Calculated properties

Within r2SCAN on r2SCAN+rVV10 geometries, 2H-MoTe2 (P63/mmc) with V on 3.12% of the Mo sites (4.1×10²⁰ cm⁻³) (bulk layered crystal, periodic array of neutral dopants, at the undoped r2SCAN+rVV10 lattice, no spin-orbit coupling) (remark: not checked against measurements; the sampled k-points may miss some valleys) is found to have a penetration of the Fermi level into the valence band of 0.084 eV and a depth of the Fermi level below the CBM of 0.934 eV.

A C atom (in C6MoO6; bonded to O and Mo, and to 3 Ta of the surface; one of 4 alike) of reacted Mo(CO)6 (split into C5MoO5 (on Ta) and CO (on Ta)) on bare θ-TaN(0001), ending in Ta (1.12 nm⁻² coverage) was studied in RPBE ΔSCF on r2SCAN+rVV10 geometries (remark: not checked against measurements; the surface is metastable, as it has a lower form; other products may be lower), where its C 1s core-level shift (work function of the adsorbate-free surface added) with respect to C bound to O and Mo in gaseous molybdenum hexacarbonyl equals -3.66 eV.

MoOCl$_4$* → MoCl$_4$* + O* on Cl-precovered, Si-terminated tetragonal MoSi$_2$(112) (6.5 Cl/nm²) (A = 1.24 nm²) was studied in harmonic transition-state theory on RPBE//rev-vdW-DF2 (remark: the surface itself rearranges; the layer rearranges into a higher form than its reference, and a lower one may exist; may include a further rebuilding of the surface; the barrier may be far too high, as the top wasn't joined to the reactant; any barrier to entering the layer is left out; no saddle, as the path falls straight to the products; may be too fast, as any rise to the separated fragments isn't counted), where its log₁₀ of the reaction probability per gas-surface collision at 300 °C, without blocking by the layer equals -26.0.

Within HSE06, Si$_{Al}$–Li$_{Al}$ in aluminium nitride (AlN) (charge 0, spin 1/2, about C1 symmetry, nucleus: Si with 4 N at 1.71 to 1.80 Å, part of the defect, 3.78 Å from the atom with the most spin) (remark: the isotropic part lacks core polarization) is found to have an isotropic hyperfine constant a(²⁹Si) of 1.02 MHz and an anisotropic ²⁹Si hyperfine constant b (A∥ = a + 2b) of -0.25 MHz.

Within HSE06 ΔSCF on r2SCAN geometries, the O atom (of those within 4 Å) whose 1s level changes most at an O vacancy (charge +2) in amorphous oxide of Ga and Zn in the atomic ratio 1:1 (remark: not checked against measurements; a learned potential made the glass; most sites include a lasting rearrangement of the glass) is found to have an O 1s ΔBE spread (1σ over 36 sites) of 0.61 eV.

Within binary-encounter-Bethe (BEB) theory on G0W0 levels//ωB97X-D3(BJ), gaseous SiH(NMe2)3 (name: tris(dimethylamino)silane (3DMAS)) (remark: this method missed its lab check) is found to have a maximum of the total ionization cross section σ$_{ion}$(E) for electron collisions of 29.7 Å².

Within HSE06 ΔSCF on r2SCAN+rVV10 geometries, a Si atom (in Cl2HSi; bonded to H and 2 Cl, and to O of the surface) of reacted SiHCl3 (split into Cl2HSi (on Ga and O) and Cl (on Ga)) on clean β-Ga$_2$O$_3$(010) surface (0.73 nm⁻² coverage) (remark: not checked against measurements; the surface is metastable, as it has a lower form; other products may be lower) is found to have a Si 2p3/2 core-electron binding energy shift (ΔCEBE) from Si attached to H and 3 Cl in gaseous SiHCl$_3$ of -0.37 eV.

Within ωB97M-V/SMD//B3LYP-D4, Int-2 in the acidic hydrolytic breaking of the silicon–nitrogen bond of Si(NH$_2$)$_2$(OH)–NH$_2$ (cluster model for silicon nitride) with aqueous H$_3$O⁺ (3 further explicit waters, etchant at 1 mol/L, associative path; at this point: adduct) is found to have a Wiberg bond order between the central Si and the leaving N of 0.40.

Within HSE06 on r2SCAN geometries, an O atom (bonded to 2 In and 2 Ga; 2.55 Å from the defect) at interstitial H (charge -1; as a hydroxyl; nearest metals Zn at 2.4 Å, Zn at 2.6 Å, Ga at 2.7 Å, In at 2.7 Å and In at 3.0 Å) in amorphous InGaZnO_x (In/Ga/Zn molar ratio 3/2/1) (remark: such values missed their lab check; a learned potential made the glass; metals trap two of the electrons, and in HSE06 such forms are almost never as stable as charge +1; includes a lasting rearrangement of the glass) is found to have a ¹⁷O quadrupolar coupling constant C_Q of 3.68 MHz.

P63mc AlN containing 1.3×10²¹ cm⁻³ of Se_N substitutional defects (2.78% of N sites) (periodic array of neutral dopants, undoped r2SCAN lattice, site symmetry m, no SOC) was studied in HSE06 on r2SCAN geometries (remark: not checked against measurements), where its calculated second-lowest majority-spin in-gap impurity band, mean energy above the VBM equals 4.07 eV, its calculated onset of the second-lowest majority-spin impurity band in the band gap above the VBM equals 3.92 eV, its calculated E$_{top}$ − E$_{VBM}$ of the second-lowest majority-spin impurity band in the gap equals 4.13 eV, its filling of the second-lowest majority-spin dopant-induced band in the gap equals 100 %, its on-site Se contribution to the second-lowest majority-channel impurity band in the forbidden gap equals 0.0 % and its share of the second-lowest majority-spin intragap impurity band carried by the host atoms adjacent to the Se dopant equals 22 %.

Within PBEsol ΔSCF on r2SCAN+rVV10 geometries, a C atom (in C2H5Zn; bonded to 3 H and C) of the adsorbed product of the step ZnEt2 → ZnEt* + Et* on pristine Co(0001) (1.19 nm⁻² coverage) (remark: its lab check passed, but had no case like this; the product may have lower forms; the hole is probably overscreened in this small cell; a charge-transfer final state, so the main line may lie higher) is found to have a C 1s core-level binding energy relative to E$_F$ (calibrated against one experimental peak) of 284.48 eV.

Within rev-vdW-DF2 with HSE06 band edges, the point defect B$_{Al}$ in Ga$_7$AlAs$_8$ in #216 (ordered alloy, chemical potentials referenced to the elemental phases) (remark: not checked against measurements) is found to have a formation energy ΔE$_f$ with the Fermi level at the center of the bandgap of 1.66 eV and a most stable charge state with the Fermi level at midgap of 0.00 e.

Within r2SCAN ΔSCF, Ir on Si's site in 4H-SiC in P63mc (4H polytype, charge +1, on the Si site with 4 C at 1.88 to 1.89 Å, atom: Si with 4 C at 1.87 to 1.90 Å, 3.1 Å from the defect) (remark: such values missed their lab check; the frozen core may make Si's shifts 10 to 20% too large) is found to have a Si 2p BE shift referenced to the same crystallographic site in the pristine host of 0.33 eV, a Si 2p binding energy minus its site-averaged value in the defect-free lattice of 0.31 eV, an initial-state term of ΔE$_B$(Si 2p) (defective minus perfect crystal, same site) of 0.39 eV and a final-state contribution to the Si 2p core-level shift relative to the same site in the perfect crystal of -0.06 eV.

interstitial H in amorphous In-Si-Zn oxide (In:Si:Zn = 3:1:2) (145-atom sample no. 5) was studied in DD-PBE0 + transition-state theory with r2SCAN prefactors (remark: a learned potential made the glass; the activation energy is too high, to judge by measurements on In-Ga-Zn oxides), where its log₁₀(D / cm² s⁻¹) at 100 °C for E$_F$ = E$_{CBM}$, including trapping at q = -1 equals -17.5, its log₁₀(D / cm² s⁻¹) at 200 °C for E$_F$ = E$_{CBM}$, including trapping at q = -1 equals -14.1, its log₁₀(D / cm² s⁻¹) at 300 °C for E$_F$ = E$_{CBM}$, including trapping at q = -1 equals -11.8 and its log₁₀(D / cm² s⁻¹) at 400 °C for E$_F$ = E$_{CBM}$, including trapping at q = -1 equals -10.3.

Within DD-PBE0 on HSE06 geometries, Sr$_{Hf}$–F$_{O}$ in hafnium dioxide (HfO$_2$) in #29 (charge 0, spin 1/2, on the O site with 3 Hf at a mean 2.10 Å, about C1 symmetry, nucleus: Sr with 7 O at 2.31 to 3.04 Å and 1 F at 2.44 Å, part of the defect, 2.33 Å from the atom with the most spin) (remark: this charge is never the stable one; the electron may be partly the host's own; the isotropic part lacks core polarization) is found to have an a$_{iso}$(⁸⁷Sr) of -18.7 MHz and a ⁸⁷Sr anisotropic hyperfine coupling b (A∥ = a + 2b) of -7.06 MHz.

An O atom (bonded to 3 Ga at 1.90 to 1.94 Å) in amorphous In-Ga-Zn oxide (In:Ga:Zn = 2:3:1) (defect-free, quenched sample 8) was studied in r2SCAN (remark: such values missed their lab check; a learned potential made the glass), where its ¹⁷O quadrupolar coupling constant C_Q equals 4.82 MHz and its η (EFG) equals 0.49.

Pd diffusion along the Σ3(111)[1$\bar{1}$0] symmetric tilt GB in fcc Cu was studied in PBEsol (remark: the same calculation in r2SCAN missed its lab check), where its total activation energy for diffusion along [1$\bar{1}$0] equals 2.14 eV, its total activation energy for diffusion along [11$\bar{2}$] equals 2.14 eV, its minimum activation energy over directions, referenced to bulk diffusion equals -0.06 eV and its segregation-corrected activation energy difference, Q$_{gb}$ + E$_{seg}$ − Q$_{bulk}$ (easiest direction) equals -0.05 eV.

Within r2SCAN, an In atom (neighbours O at 2.09, 2.15, 2.17, 2.18, 2.20 and 2.30 Å; nearest metal In at 3.04 Å; 4.76 Å from the defect) at an O vacancy (charge +1; the missing O was bonded to 3 Ga; nearest metals Ga at 1.6 Å, Ga at 1.8 Å, Ga at 2.1 Å, In at 3.1 Å and Ga at 3.6 Å) in amorphous oxide of In and Ga in the atomic ratio 1:2 (remark: not checked against measurements; a learned potential made the glass; it may ionize in a larger cell; this method's Ga and In couplings were 30 to 70% too small in two measured radicals; the isotropic part lacks core polarization; this form is never the stable one in HSE06) is found to have an isotropic hyperfine interaction with the indium-115 nucleus of 109 MHz, a principal ¹¹⁵In hyperfine coupling constant of least magnitude of 107 MHz, an intermediate-magnitude principal value of the ¹¹⁵In hyperfine tensor of 108 MHz and a largest-magnitude principal value of the ¹¹⁵In hyperfine tensor of 112 MHz.

CF$_2$/a-Ta$_2$O$_5$ with 4.7 surface OH groups per nm² (0.79 intact molecules per nm²) was studied in RPBE-D3//r2SCAN+rVV10 (remark: not checked against measurements; one small patch, and a learned potential made the glass; the surface is metastable, as it has a lower form; at best metastable, as a reacted form is lower in r2SCAN+rVV10; a bond of the surface opens), where its adsorption energy (negative if bound) equals -0.99 eV.

Within r2SCAN, Si$_{La}$–Ge$_{La}$ in hexagonal lanthanum(III) oxide in #164 (charge 0, C1 but nearly Cs symmetry, local vibrational mode: the 3rd highest of 4 found about its light atoms, mainly a stretch of O-Si) is found to have a mode kinetic energy fraction on O at 1.66 Å from the defect's Si of 0.59, a kinetic energy distribution (KED) fraction for the Si atom in the defect of 0.26, a mode kinetic energy fraction on O at 1.64 Å from the defect's Si of 0.12 and a polar angle θ of the displacement relative to c (defect Si) of 27 °.

An ordered alloy with antimony at a site fraction x = 1/16 on the ruthenium sublattice of ruthenium metal (Ru) in #194 (charge-neutral Ru$_{15}$Sb cell with P$\bar{6}$m2 symmetry, under [0001] uniaxial tensile stress, remaining stresses zero) was studied in r2SCAN (remark: run without spin, though a magnetic state lies lower at the highest stress), where its energy relative to the unstrained structure at 10.9% tensile strain equals 190.5 meV/atom and its energy relative to the unstrained structure at 12.5% tensile strain equals 233.3 meV/atom.

solid In2(C8H18As)2(Et)4 (C8H18As has SMILES CC(C)(C)[As-]C(C)(C)C) (molecular crystal, sp. gr. P2/c, Z(primitive) = 2) was studied in rev-vdW-DF2, where its lowest optic mode frequency at the Brillouin-zone centre equals 16 cm-1.

Within RPBE//rev-vdW-DF2, the reaction Rh(acac)(cod)* → Rh(cod)* + acac* on Rh(111) precovered with 15.9 Zn per nm² (1.57 nm² cell, acac: acetylacetonate, cod: 1,5-cyclooctadiene) (remark: it binds differently on the clean surface; the clean surface's value is doubtful) is found to have a transition-state energy relative to that on the clean surface, both referenced to the gas phase of 1.03 eV.

gaseous [ZnF2]2 (name: zinc difluoride dimer) was studied in G0W0@ωB97X-D3(BJ)//ωB97X-D3(BJ), where its ionization energy of occupied level 1, counted from the highest, degenerate levels grouped equals 13.7 eV.

Within ωB97M-V/C-PCM//B3LYP-D4, the aqueous cleavage of the Si-F bond of Si(OH)3-F by H3PO4 (3 further explicit waters, etchant at 1 mol/L, associative path) (remark: this method missed its lab check) is found to have a ΔG(INT) vs. separated reactants (adduct, 25 °C) of 10.3 kJ/mol.

The point defect In$_{Mo}$ in Mo$_3$Al in #223 was studied in r2SCAN (remark: not checked against measurements), where its In impurity formation energy, referenced to bulk In and bulk Mo equals 2.32 eV.

Within r2SCAN, an O atom (neighbours Ga at 1.95 Å (which has 4 O), Ga at 2.02 Å (5 O), Zn at 2.03 Å (4 O), Ga at 2.09 Å (5 O); 2.08 Å from the defect) at an O vacancy holding one H (charge -1; as H on metal; the missing O was bonded to 1 In, 1 Ga and 2 Zn; nearest metals Zn at 1.9 Å, Zn at 2.0 Å, Ga at 2.2 Å, In at 2.2 Å and Ga at 3.4 Å) in amorphous InGaZnO_x (In/Ga/Zn molar ratio 1/4/1) (remark: such values missed their lab check; a learned potential made the glass; metals trap two of the electrons, and in HSE06 such forms are almost never as stable as charge +1; includes a lasting rearrangement of the glass) is found to have a ¹⁷O quadrupolar coupling constant C_Q of 1.82 MHz and a η (EFG) of 0.30.

polar orthorhombic (Pca21) ZrO2 with N on 1.56% of the anion sites and H on 1.56% of the anion sites (stress-free, Zr32O62NH cell, uniform polarization reversal with oxygen crossing the cation planes, through Pbcm) was studied in r2SCAN+rVV10 (remark: not checked against measurements), where its barrier height for polarization switching equals 128.3 meV per formula unit, its E$_{reversed}$ − E$_{initial}$ (dopants fixed in place) equals 4.5 meV per formula unit and its P$_s$ along c (ΔP/2) equals 66.2 μC/cm2.

The point defect S$_{i}$ in purple gold (AuAl$_2$) in #225 (ground-state site, S displaces host Au from its site, 4-fold Al coordination, ejected Au off the lattice) was studied in r2SCAN, where its Bader charge on S equals -1.77 e and its S Bader volume equals 28.1 Å³.

interstitial H in amorphous In-Ga-Zn oxide (In:Ga:Zn = 1:3:6) (154-atom sample no. 3) was studied in HSE06 + transition-state theory with r2SCAN prefactors (remark: a learned potential made the glass; the activation energy is too high, to judge by measurements), where its log₁₀(D / cm² s⁻¹) at 300 °C for E$_F$ = E$_{CBM}$, including trapping at q = -1 equals -11.8.

Within HSE06, the point defect C$_{Mg}$ in MgZn$_3$Se$_4$ in #215 (ordered phase of the alloy) is found to have a C–Se nearest-neighbour bond length for charge -2 of 1.79 Å and a C displacement from the ideal lattice site, charge state -2 of 2.97 Å.

The etch step (*Ge)GeF3 + HF(g) + NH3(g) → *GeH + GeF4(g) + NH3(g) (HF breaking the last Ge-Ge back bond, with NH3 as the proton's relay; once the site has reacted with 2 HF) on Ge(111) surface with each topmost Ge atom bonded to one H atom (in-plane cell area of 1.25 nm²) was studied in r2SCAN+rVV10 (remark: the saddle covers only a later part of the step), where its lower limit of the transition-state imaginary vibrational frequency equals 810 cm-1.